At the PBE0 level, RbPbBi (P6_3mc, no. 186) (+3% equibiaxial strain in (11-20)) shows a calculated E_g of 0.9 eV.
According to HSE06, InGaAs2 (R-3m) (+1.5% biaxial strain in the (11-20) plane, other dimensions held) has a density of states within about 0.2 eV of the Fermi energy of 0.474 states/eV per atom and an average Fermi velocity of 8.394 10⁵ m/s.
At the optB88-vdW level, NiCuAl2 (P4/mmm, no. 123) shows an atomic volume of 13 Å³ per atom.
According to MS1, Ta4AlW5 (P4/mmm, no. 123) (+1.2% equibiaxial strain in (100)) has a density of states within about 0.2 eV of the Fermi energy of 0.740 states/eV per atom.
According to rVV10, Lu2SeO5 (Aem2) (on the lattice of Bi2SeO5) (remark: doubtful) has an orientationally averaged effective hole mass (harmonic average) of 6.860 m0.
According to LDA, RuIn2 (I4/mcm, no. 140) (in the RuSn2 lattice) has a calculated E_g of 0.0 eV.
According to HSE06, CdBiSeS (R3m, no. 160) (remark: doubtful: it includes the strain energy of another functional's geometry) has an E_f of -0.3 eV per atom.
At the rVV10 level, C10ZnMn2O10 (P-1) (remark: without LO-TO splitting) shows a highest phonon wavenumber at q = 0 (without LO–TO splitting) of 2047 1/cm.
At the r2SCAN level, Ta3FeCo7Sn (R3m, no. 160) (external pressure of 3 GPa) shows a magnetization M of 0.9 μB/atom.
According to MACE-MPA-0 (machine-learned potential), CsK4LiBi2 (P3m1, no. 156) has an atomic volume of 45 Å³ per atom.
At the rMS-RPBEl level, FeNi5 (P4/mmm, no. 123) shows a magnetization M of 1.0 μB/atom.
At the rVV10 level, Mn8Te3Se5 (Cm, no. 8) (remark: not the ground state) shows a magnetization M of 1.4 μB/atom.
At the MACE-MPA-0 (machine-learned potential) level, ZnInAlSeTe3 (P1, no. 1) shows an atomic volume of 32 Å³ per atom.
At the RPA@PBEsol level, PdPt4 (C2/m, no. 12) (remark: doubtful: it includes the strain energy of another functional's geometry) shows an E_f of 0.0 eV per atom.
According to MACE-MPA-0 (machine-learned potential), BaCrS2 (P4/nmm, no. 129) (+3% equibiaxial strain in (001)) has an E(ε) − E(0) of 15.91 meV atom⁻¹ and an average in-plane stress (tensile positive) of 3.280 GPa.
At the PBEsol level, titanite-type CaSi2O5 (C2/c, no. 15) shows a G_VRH of 70.11 GPa, a VRH-averaged elastic modulus E of 185.0 GPa, a Hill-averaged Poisson ratio of 0.319, a speed of sound (longitudinal, polycrystalline) of 8.538 km/s and a polycrystalline shear wave velocity of 4.398 km/s.
According to PBEsol, Cd3PtAu2 (P4/mmm, no. 123) has a density of states within about 0.2 eV of the Fermi energy of 0.316 states/eV per atom, an elastic constant C11 of 129.9 GPa, an elastic constant C12 of 131.9 GPa, an elastic constant C13 of 129.2 GPa, an elastic constant C33 of 148.1 GPa and an elastic constant C44 of 46.99 GPa.
According to r2SCAN+D3(BJ), C6H14Cl4CoSb2 (P2_1/c, no. 14) has an E_f of -0.2 eV per atom.
According to PBEsol, CoCu11 (C2/m, no. 12) (+3% equibiaxial strain in (010)) has a density of states within about 0.4 eV of the Fermi energy of 0.537 states/eV per atom, a spin polarisation of the electronic states near the Fermi level of -37.32 %, a maximum atom-resolved spin moment of 1.298 Bohr magnetons and an average in-plane stress (tensile positive) of 7.929 GPa.
According to HSE06, Ba2TaPbO6 (P4/mmm) has a calculated E_g of 0.0 eV.
According to HSE06, K4AuI2Cl (Imma, no. 74) has a calculated E_g of 3.7 eV.
At the MACE-MPA-0 (machine-learned potential) level, W3TiS6Te2 (Imm2, no. 44) (remark: doubtful: it includes the strain energy of another functional's geometry) shows an E_f of -0.7 eV per atom.
According to HSE06, Au2NiSn (P4/mmm, no. 123) has an E_f of 0.0 eV per atom.
At the r2SCAN level, Sc3AlO (Pm-3m) (+3% biaxial strain in the (111) plane, other dimensions held) shows a density of states within about 0.2 eV of the Fermi energy of 0.743 states/eV per atom, an E(ε) − E(0) of 22.95 meV atom⁻¹ and an average in-plane stress (tensile positive) of 6.914 GPa.